- trigonal V₂TcO₆Cl₂ (P3̄m1): r2SCAN+rVV10 net spin moment 0.00 μB per atom